Calculated properties

Calculations on magnesium incorporated on the titanium sublattice (Mg_Ti) in TiMo₂Al₈ in Cm (1/5 substitution) with r2SCAN+SOC yield an average DOS within approximately ±0.4 eV of the Fermi level of 0.378 states/eV per atom. Calculations on calcium on a lattice site (Ca_Ag) (site 2 of 2) in 4H hexagonal silver (1/36 substitution) with r2SCAN+D3(BJ) (remark: doubtful) yield an average DOS within approximately ±0.4 eV of the Fermi level of 0.252 states/eV per atom. With DFT (LDA), we obtain for Sc₃Co₂Al₄ in P6̄ an average DOS within approximately ±0.4 eV of the Fermi level of 0.610 states/eV per atom, a spin polarisation near the Fermi level of -8.88 % and a maximum spin magnetic moment on a single atom of 0.493 μ_B. Calculations on titanium incorporated on the zirconium sublattice (Ti_Zr) in Zr₂Co in I4/mcm (1/16 substitution) with DFT (PBEsol) yield an average DOS within approximately ±0.4 eV of the Fermi level of 1.191 states/eV per atom. Calculations on MgSc₃Ru₂ in P4/mmm with r2SCAN+rVV10 yield an average DOS within approximately ±0.4 eV of the Fermi level of 0.547 states/eV per atom. Calculations on K substituting for Sr in SrPd2Ge2 in I4/mmm (1 in 5) with DFT (r2SCAN) yield an average DOS within approximately ±0.4 eV of the Fermi level of 0.503 states/eV per atom. With HISS, we obtain for Ag substituting for Zn (site 3 of 3) in Ti2Zn5Sn in Pbam (1 in 20) an average DOS within approximately ±0.4 eV of the Fermi level of 0.344 states/eV per atom. Calculations on BaPdSiGe₂ in I4mm with DFT (r2SCAN) yield an average DOS within approximately ±0.4 eV of the Fermi level of 0.336 states/eV per atom.